DFT results

1. orthorhombic ZrSi2 (zirconium disilicide) (Cmcm, No. 63), interstitial S diffusion, in its stable configuration S displaces Si and occupies its site, along [100], where diffusion is fastest: RPBE + harmonic transition-state theory on rescaled r²SCAN geometries and vibrations (remark: not checked against measurements; one saddle of the network is mostly a move of host atoms, with an assumed prefactor; most of the impurity would be trapped at vacancies, so a measured diffusivity would be lower) log10 of the diffusion coefficient in m²/s at 100 °C -19.9, log10 of the diffusion coefficient in m²/s at 400 °C -14.1, log10 of the diffusion coefficient in m²/s at 800 °C -11.4, diffusion E_a (local Arrhenius slope, 400 °C) 0.96 eV, log₁₀[D₀/(m² s⁻¹)] at 400 °C -6.9